Simulation summary

Crystal, Symmetry, Case, Functional, Remark, Isotropic part of the ²⁹Si hyperfine tensor [MHz], Anisotropic ²⁹Si hyperfine constant b (A∥ = a + 2b) [MHz]
diamond cubic Si, Fd-3m, "Cu on Si's site, charge 0, spin 1/2, about Cs symmetry, nucleus: Si with 4 Si at 2.36 to 2.37 Å, 4.46 Å from the atom with the most spin, mean of 2 alike", r2SCAN on HSE06 geometries, "not the lowest state that a search found; not HSE06's ground state; may be spin-contaminated; sensitive to the k-mesh; rough, as it's sensitive to the k-mesh; the isotropic part lacks core polarization", -13.7, -3.31